DFT results

When the reaction O-H* + Ru(tmm)(CO)3 → O-Ru(CO)3(tmm·H)* (Ru(tmm)(CO)3 = tricarbonyl(trimethylenemethane)ruthenium) at a full inhibitor layer of acetic acid (bound by AcOH + OH* → C2H3O2* + H2O; 4.1 per nm²), less one molecule per cell, on amorphous TiO2 with 4.1 OH/nm² (surface cell area 1.46 nm², p = 10 Pa) is calculated with transition-state theory on rev-vdW-DF2//r2SCAN+rVV10 (remark: not checked against measurements; one patch of a glass that a learned potential made; with estimated vibrations), the Arrhenius parameter Ea for the rate constant from the adsorbed state at 250 °C is 0.99 eV, the log10 of the first-order rate constant for reaction of the adsorbed species, in s⁻¹, at 250 °C is 2.9, the log10 kr (reverse reaction, kr in s⁻¹) at 250 °C is 1.8 and the log10 of the forward turnover frequency in s⁻¹ at 250 °C, neglecting the reverse reaction is -4.9.

When the reaction Ru(cymene)(chd·H)* + H2 → RuH(cymene)* + chd·H2 on methylated amorphous SiO2 (a model of SiOCH), with 2.8 Si-CH3 and 1.4 OH per nm², carrying the product of O-H* + Ru(cymene)(chd) → O-Ru(cymene)(chd·H)* (surface cell area 1.45 nm², p = 10 Pa) is calculated with transition-state theory on rev-vdW-DF2//r2SCAN+rVV10 (remark: not checked against measurements; a higher saddle may lie on the way; a lower path may exist; one patch of a glass that a learned potential made; the slab may have a lower form), the Arrhenius parameter Ea for the rate constant from the adsorbed state at 250 °C is 0.68 eV, the log10 of the first-order rate constant for reaction of the adsorbed species, in s⁻¹, at 250 °C is 5.0, the log10 kr (reverse reaction, kr in s⁻¹) at 250 °C is 7.9 and the log10 of the reactive uptake coefficient at 250 °C is -7.9.

We ran transition-state theory on HSE06-D3(BJ)//r2SCAN+rVV10 on the reaction O-H* + SiHCl3 → O-SiHCl2* + HCl on amorphous Al2O3 with 7.2 OH/nm² (surface cell area 1.11 nm², p = 10 Pa) (remark: r2SCAN+rVV10 missed its lab check on sticking probabilities; includes a surface proton's move; one patch of a glass that a learned potential made; other bonds change too; the slab has a lower form) and found that its Arrhenius parameter Ea for the rate constant from the adsorbed state at 250 °C is 0.14 eV and its log10 of the first-order rate constant for reaction of the adsorbed species, in s⁻¹, at 250 °C is 11.5.

We ran transition-state theory on HSE06-D3(BJ)//r2SCAN+rVV10 on the reaction N-H* + MoO2Cl2 → N-MoO2Cl* + HCl at a full inhibitor layer of pinacolborane (bound by HBpin + H* → BC6H12O2* + H2; 1.7 per nm²), less one molecule per cell, on amorphous Si3N4 with 4.3×10¹⁴ cm⁻² NH2 and 4.3×10¹⁴ cm⁻² NH (surface cell area 1.16 nm², p = 10 Pa) (remark: not checked against measurements; its edge-sharing tetrahedra may be unusually reactive; one patch of a glass that a learned potential made; the slab has a lower form; with estimated vibrations) and found that its Arrhenius parameter Ea for the rate constant from the adsorbed state at 400 °C is 1.30 eV, its log10 of the first-order rate constant for reaction of the adsorbed species, in s⁻¹, at 400 °C is 3.5, its log10 kr (reverse reaction, kr in s⁻¹) at 400 °C is 9.9, its −kB d ln k_des/d(1/T) of the gaseous product at 400 °C is 0.51 eV, its log10[k_des(product) (s⁻¹)] at 400 °C is 11.5 and its log10 of the reactive uptake coefficient at 400 °C is -1.1.

We ran transition-state theory on r2SCAN+rVV10 on the reaction [C4H9O3P]H* + Ru(EtCp)2 → [C4H9O3P]Ru(EtCp)* + EtCpH (Ru(EtCp)2 = bis(ethylcyclopentadienyl)ruthenium) at a full inhibitor layer of butylphosphonic acid (bound by BuPO3H2 + OH* → PC4H10O3* + H2O; 4.7 per nm²), less one molecule per cell, on amorphous Ta2O5 with 4.7 OH/nm² (surface cell area 1.27 nm², p = 10 Pa) (remark: not checked against measurements; from a constrained structure, not a true saddle; one patch of a glass that a learned potential made; the reference layer relaxed to a lower form; the slab has a lower form; with estimated vibrations) and found that its Arrhenius parameter Ea for the rate constant from the adsorbed state at 250 °C is 1.02 eV, its log10 of the frequency factor for reaction of the adsorbed molecule in s⁻¹ at 250 °C is 12.0, its log10 of the first-order rate constant for reaction of the adsorbed species, in s⁻¹, at 250 °C is 2.2, its log10 kr (reverse reaction, kr in s⁻¹) at 250 °C is 12.9 and its log10 of the reactive uptake coefficient at 250 °C is -17.2.

We ran transition-state theory on rev-vdW-DF2//r2SCAN+rVV10 on the reaction MoCl5 → MoCl4* + Cl* at a full inhibitor layer of pivalic acid (bound by tBuCOOH → C5H9O2* + ½ H2; 3.9 per nm²), less one molecule per cell, on bare TiN(100) slab (surface cell area 1.78 nm², p = 10 Pa) (remark: not checked against measurements; each molecule is taken to wait as the bound ion; the adsorbed precursor is ionized, so this holds only at about one per cell; with estimated vibrations) and found that its Arrhenius parameter Ea for the rate constant from the adsorbed state at 400 °C is 0.70 eV, its log10 of the first-order rate constant for reaction of the adsorbed species, in s⁻¹, at 400 °C is 5.5 and its log10 of the forward turnover frequency in s⁻¹ at 400 °C, neglecting the reverse reaction is 1.4.

We ran transition-state theory on optB88-vdW//r2SCAN+rVV10 on the reaction O-H* + HfCp2Me2 → O-Hf(C5H5)2Me* + CH4 (HfCp2Me2 = bis(cyclopentadienyl)dimethylhafnium) at a full inhibitor layer of bis(dimethylamino)dimethylsilane (bound by SiMe2(NMe2)2 + H* → SiC4H12N* + C2H7N; 1.7 per nm²), less one molecule per cell, on amorphous HfO2 with 6.7 OH per nm² (1.19 nm² cell, gas at 10 Pa) (remark: not checked against measurements; one patch of a glass that a learned potential made; with estimated vibrations) and found that its Arrhenius parameter Ea for the rate constant from the adsorbed state at 250 °C is 1.02 eV, its log10 of the first-order rate constant for reaction of the adsorbed species, in s⁻¹, at 250 °C is 1.0, its log10 kr (reverse reaction, kr in s⁻¹) at 250 °C is -12.3, its −kB d ln k_des/d(1/T) of the gaseous product at 250 °C is 0.20 eV, its log10[k_des(product) (s⁻¹)] at 250 °C is 11.1 and its log10 of the reactive uptake coefficient at 250 °C is -4.8.

When the reaction Ru(EtCp)2 → C14H17Ru* + H* (by C-H scission; Ru(EtCp)2 = bis(ethylcyclopentadienyl)ruthenium) at a full inhibitor layer of trimethoxy(propyl)silane (bound by Si(nPr)(OMe)3 → SiC6H15O3* + ½ H2; 1.9 per nm²) on clean Ru(0001) (surface cell area 1.57 nm², p = 10 Pa) is calculated with transition-state theory on r2SCAN+rVV10 (remark: not checked against measurements; an unconfirmed saddle; with estimated vibrations), the Arrhenius parameter Ea for the rate constant from the adsorbed state at 250 °C is 1.53 eV, the log10 of the frequency factor for reaction of the adsorbed molecule in s⁻¹ at 250 °C is 12.8, the log10 of the first-order rate constant for reaction of the adsorbed species, in s⁻¹, at 250 °C is -1.9, the log10 kr (reverse reaction, kr in s⁻¹) at 250 °C is 2.0 and the log10 of the reactive uptake coefficient at 250 °C is -12.9.

When the reaction butanal → C4H7O* + H* (by C-H scission) on clean W(110) (surface cell area 1.13 nm², p = 10 Pa) is calculated with transition-state theory on optB88-vdW//r2SCAN+rVV10 (remark: r2SCAN+rVV10 missed its lab check on sticking probabilities), the Arrhenius parameter Ea for the rate constant from the adsorbed state at 250 °C is 0.27 eV, the log10 of the first-order rate constant for reaction of the adsorbed species, in s⁻¹, at 250 °C is 10.6, the log10 kr (reverse reaction, kr in s⁻¹) at 250 °C is 6.7 and the log10 of the reactive uptake coefficient at 250 °C is 0.0.

When the reaction aniline → NHPh* + H* (by N-H scission, on the surface's metal atoms) on Mo(110)-(2×1)-O (0.5 ML, threefold hollow sites) (surface cell area 1.12 nm², p = 10 Pa) is calculated with transition-state theory on rev-vdW-DF2//r2SCAN+rVV10 (remark: this method missed its lab check on sticking probabilities), the Arrhenius parameter Ea for the rate constant from the adsorbed state at 250 °C is 0.92 eV, the log10 of the first-order rate constant for reaction of the adsorbed species, in s⁻¹, at 250 °C is 3.8, the log10 kr (reverse reaction, kr in s⁻¹) at 250 °C is 0.0 and the log10 of the reactive uptake coefficient at 250 °C is -3.6.

When the reaction O-H* + Hf(NMe2)4 → O-Hf(NMe2)3* + HNMe2 (Hf(NMe2)4 = tetrakis(dimethylamido)hafnium) on hydroxyl-covered wurtzite ZnO(0001) (bridging OH coverage 5.6 nm⁻²) (surface cell area 1.08 nm², p = 10 Pa) is calculated with transition-state theory on optB88-vdW//r2SCAN+rVV10 (remark: r2SCAN+rVV10 missed its lab check on sticking probabilities; crowded by its periodic images; includes a rearrangement of the surface; the polar slab has an unscreened field), the Arrhenius parameter Ea for the rate constant from the adsorbed state at 250 °C is 0.34 eV and the log10 of the first-order rate constant for reaction of the adsorbed species, in s⁻¹, at 250 °C is 9.1.